DFT results

Task: estimate the ωB97X-D3(BJ) result for the gas-phase addition pathway from OsO₄ + SiH₂Cl₂ to OsO₃(SiH₂ClO)Cl.
Answer: entropy of activation at 298 K and 1 bar (singlet pathway, from separated reactants) -158.2 J/(mol K) and ZPE contribution to ΔH‡ relative to the separated reactants on the singlet surface 3.8 kJ/mol

Q: What does PBE0-D3(BJ) on r²SCAN+rVV10 geometries give for the reaction Si-O + HBr → Si-Br + H-O of one molecule with one Si-O bond in amorphous SiO2 of ordinary density, built by bond switching (at one 1.61 Å bond picked as typical, with the attacked Si bonded to 4 O, and the leaving O to 2 Si at an angle of 146° to the bond) (remark: barely checked against measurements; the glass is a bond-switching model; probably about 0.2 eV too low, to judge by coupled cluster on molecules; the attacked bond doesn't fully break)?
A: The transition state energy E_TS (referenced to the free gas and pristine glass) is 2.10 eV and the reaction barrier measured from the molecule's most stable state beside the bond is 1.00 eV.